| Formula | Space group | System | Functional | Remark | Result |
|---|---|---|---|---|---|
| Nb2W3Mo2 | C2/m | - | DFT (r2SCAN) | - | unscreened intraband plasma energy 6.85 eV; minimum principal-axis bare plasma energy ħω_p,min 6.50 eV; lowest plasmon frequency 10.62 eV; plasmonic FOM (−Re ε/Im ε) at 633 nm 0.09; solar energy absorption of an opaque layer 35 %; visible light transmittance of a 10 nm film 18 % |
| rhombohedral HfAg2Zn9 | R-3m | - | DFT (r2SCAN) | - | C11 163 GPa; C12 95.2 GPa; C13 59.9 GPa; C33 184 GPa; C44 32.8 GPa; C14 11.9 GPa |
| tetragonal LaNiSb2 | I4/mmm | 121Sb Mössbauer resonance | DFT (r2SCAN) | - | average isomer shift relative to InSb 0.18 mm/s |
| orthorhombic RbK2GaSb2 | Ibam | - | r2SCAN+rVV10 | - | minimum gallium–antimony bond distance d_min 2.75 angstrom; minimum potassium–antimony bond distance d_min 3.41 angstrom; first-neighbor distance r(Rb–Rb) 3.64 angstrom |
| monoclinic GaSbCl6 | P21/c | - | hybrid DFT (HSE06) | - | calculated energy band gap 4.8 eV |
| trigonal CaMg2(PO4)2 | P-3 | - | DFT (r2SCAN) | - | bulk modulus B0 90 GPa |
| orthorhombic Au2AgSb | Pmmm | - | DFT (r2SCAN) | - | C11 125 GPa; C12 76.7 GPa; C13 60.5 GPa; C22 129 GPa; C23 116 GPa; C33 138 GPa |
| hexagonal Ce2Fe12P7 | P-6 | - | DFT (r2SCAN) | metallic, and in good metals electrons carry most of the heat | bulk-to-shear modulus ratio 1.26; speed of sound (longitudinal) 6.30 km/s; shear-wave speed cs 3.91 km/s; average sound velocity 4.31 km/s; Debye temperature θD 554 K; amorphous limit of the lattice thermal conductivity 1.5 W/m·K |
| tetragonal WFePd4 | P4/mmm | - | DFT (r2SCAN) | - | shear elastic modulus 79.8 GPa; E 211 GPa; Poisson's ratio σ 0.32; crystal density 12.6 g/cm³; bulk modulus under hydrostatic loading 201 GPa; universal anisotropy index (5G_V/GR + KV/KR − 6) 0.81 |
| tetragonal Mg3Pd12Au | P4/mmm | - | DFT (r2SCAN) | - | 4d orbital population per Pd atom (occupied states) 9.4; occupied Pd 4d band center relative to the Fermi level -2.50 eV; 5d orbital population per Au atom (occupied states) 9.7; occupied Au 5d band center relative to the Fermi level -4.15 eV |
| Li4BiRhO6 | C2 | - | DFT (r2SCAN) | - | density-of-states mass of conduction electrons 1.1 mₑ; conduction-band effective DOS at 300 K 2.9e+19 cm⁻³; splitting between the lowest and second-lowest conduction bands 1.71 eV; mh* 4.6 mₑ; hole DOS effective mass 8.6 mₑ; effective valence band density of states (300 K) 6.3e+20 cm⁻³ |
| hexagonal SrNiAl9 | P63/mmc | - | DFT (r2SCAN) | - | dip position in the reflection spectrum 700 nm; R_min at the reflectivity dip 66 % |
| trigonal Sr3CoTa2O9 | P-3m1 | - | r2SCAN+U | - | principal component of the electric field gradient at the cobalt site 11.1 ×10²¹ V/m²; ηQ(Co) 0.00; magnitude of the Co quadrupole coupling constant 113 MHz; highest zero-field quadrupole resonance frequency of the Co nuclei 24.1 MHz; principal component of the electric field gradient at the tantalum site 2.53 ×10²¹ V/m²; ηQ(Ta) 0.01 |
| Y4SnCSb | Cmcm | - | DFT (r2SCAN) | metallic, and in good metals electrons carry most of the heat | bulk-to-shear modulus ratio 1.71; speed of sound (longitudinal) 4.81 km/s; shear-wave speed cs 2.76 km/s; average sound velocity 3.06 km/s; Debye temperature θD 308 K; amorphous limit of the lattice thermal conductivity 0.66 W/m·K |
| tetragonal Ba2Au4SnGe3 | P-4m2 | - | DFT (r2SCAN) | metallic, and in good metals electrons carry most of the heat | bulk-to-shear modulus ratio 2.63; speed of sound (longitudinal) 3.33 km/s; shear-wave speed cs 1.67 km/s; average sound velocity 1.88 km/s; Debye temperature θD 195 K; amorphous limit of the lattice thermal conductivity 0.45 W/m·K |
| hexagonal Y2CS | P63/mmc | - | r2SCAN shifted to the HSE06 gap | - | long-wavelength index of refraction 3.27; high-frequency relative permittivity 10.7; RI at 589 nm 3.15; Δn (long-wavelength limit) 0.384; birefringence value (Δn) at λ = 589 nm 0.390; photon energy at which the direct absorption coefficient reaches 1 μm⁻¹ 0.98 eV |